Calculated properties

Crystal & System & Method & Remark & Result \\
\hline
amorphous In-Ga-Zn oxide (In:Ga:Zn = 4:2:3) & Ga atom (bonded to 5 O; 3.57 Å from the defect) at an O vacancy (charge 0; the missing O was bonded to 1 In, 1 Ga and 1 Zn; nearest metals Ga at 1.7 Å, Zn at 1.9 Å, In at 2.4 Å, Zn at 3.0 Å and Zn at 3.5 Å) & HSE06 on r2SCAN geometries & such values missed their lab check; a learned potential made the glass & ⁷¹Ga quadrupolar coupling constant C_Q 19.4 MHz \\
bare Co(0001) & C atom (in CO; bonded to O, and to Co of the surface) of the adsorbed product of the step CCTBA → CO* + C11H10Co2O5* (CCTBA dissociates at its Co-C bond), coverage 1.19 per nm² & RPBE ΔSCF on r2SCAN+rVV10 geometries & its lab check passed, but had no case like this; the product may have lower forms & C 1s core-level binding energy (CLBE, Fermi-level reference, aligned to one measured peak) 285.55 eV \\
Ta₂O₅ (amorphous) & reaction Ta-O + H2S → Ta-SH + H-O of one molecule with one Ta-O bond, at one 2.02 Å bond picked as typical, with the attacked Ta bonded to 6 O, and the leaving O to 2 Ta at an angle of 167° to the bond, with the molecule beside it, before it reacts & r2SCAN+rVV10 & a learned potential made the glass; other bonds change too & partial charge of the attacked tantalum from Bader analysis 2.99 e; leaving O Bader charge -1.12 e; Bader charge on the S atom of the molecule 0.04 e; net Bader charge on the transferring H -0.03 e \\
monoclinic HfO₂ & W-Mg pair (W_{Hf}–Mg_{Hf}), charge -1, spin 1/2, about C1 symmetry, nucleus: Hf with 7 O at 2.04 to 2.24 Å, 3.48 Å from the atom with the most spin & PBEsol on HSE06 geometries & - & N↑ − N↓ in the atom's Voronoi cell 0.004 electrons \\
amorphous multicomponent oxide with In, Ga and Zn cations in a mole ratio of 5:1:6 & Zn atom (bonded to 4 O; to 5 O without the defect; 3.76 Å from the defect) at an O vacancy holding one H (charge -1; as H on metal; the missing O was bonded to 4 Zn; nearest metals Zn at 1.8 Å, Zn at 1.9 Å, Zn at 2.1 Å, Zn at 2.1 Å and Ga at 3.5 Å) & HSE06 on r2SCAN geometries & such values missed their lab check; a learned potential made the glass; it may ionize in a larger cell; metals trap two of the electrons, and in HSE06 such forms are almost never as stable as charge +1 & C_Q (e²qQ/h) of ⁶⁷Zn -18.9 MHz \\
amorphous In-Ga-O with In:Ga = 2:1 & In atom (bonded to 6 O; 2.40 Å from the defect) at interstitial H (charge +1; as a hydroxyl; nearest metals In at 2.4 Å, In at 2.4 Å, In at 2.7 Å, Ga at 2.7 Å and Ga at 2.9 Å) & r2SCAN & such values missed their lab check, which had only other elements; a learned potential made the glass & ¹¹⁵In quadrupole coupling C_Q (eQV_zz/h) 208 MHz; η_Q 0.19 \\
bare GaSb(110) surface & neutral Zn atom on Ga's site, 1.58 nm² cell & RPBE//r2SCAN+rVV10 & r2SCAN+rVV10 missed its lab check & segregation energy from the sixth atomic layer to the top atomic layer, negative if favourable 0.04 eV; ΔE_seg(L6→L2), negative for favourable segregation 0.01 eV; ΔE_seg from layer 6 to layer 3, negative when the atom prefers layer 3 0.03 eV; E_seg, 6th → 4th layer (negative if favorable) 0.00 eV \\
gas-phase adduct of WOCl₄ with CH₃CH₂OH preceding protonolysis to WO(CH₃CH₂O)Cl₃ and HCl & singlet & r2SCAN-D4//ωB97X-D3(BJ) & not checked against measurements & relative enthalpy at 298 K (vs. separated reactants) -72.7 kJ mol⁻¹ \\
BPSG dielectric containing three boron and two phosphorus atoms per 14 silicon atoms (represented by Si₂₈B₆P₄O₇₅) & reaction P-O + HBr → P-Br + H-O of one molecule with one P-O bond, at one 1.56 Å bond picked as typical, with the attacked P bonded to 4 O, and the leaving O to 1 P and 1 Si at an angle of 143° to the bond & r2SCAN+rVV10 & the glass is a bond-switching model & calculated zone-center band gap of the bare supercell before adding the molecule 5.71 eV; calculated supercell band gap at Γ with the unreacted molecule nearby 5.30 eV; calculated E_LUMO − E_HOMO at Γ for the TS cell 3.63 eV; calculated product-state energy gap of the cell at the Gamma point 5.41 eV \\
adsorbed TaBr on Al-terminated Al₃Ta(110) carrying 17.9 pre-adsorbed Ta per nm² & 1.4 nm² cell & r2SCAN+rVV10//rev-vdW-DF2 & the same calculation in rev-vdW-DF2 missed its lab check on clean surfaces & formation energy (reference species: Ta(s), HBr(g), H₂(g)) -2.91 eV; adsorption energy penalty vs. the clean surface (positive = weaker binding) -2.57 eV \\
SiH₃ on acac-precovered Rh(211) (1.7 acac/nm²) & 1.78 nm² cell, acac: acetylacetonate & rev-vdW-DF2 & an adsorbed state may be short-lived & adsorbate net charge from Bader charge analysis 0.59 e; work-function difference between the surface with and without the adsorbate 0.07 eV; highest unscaled harmonic adsorbate frequency ω_max 1640 cm⁻¹ \\
SnF₄ (001) surface & reaction Sn* + 4 F* + N2H4(g) → Sn vacancy + SnF4(N2H4)(g) at a top Sn atom (originally bonded to 6 F), 1.65 nm² cell & r2SCAN+rVV10 & not checked against measurements & overall reaction energy, normalized per atom removed 3.09 eV \\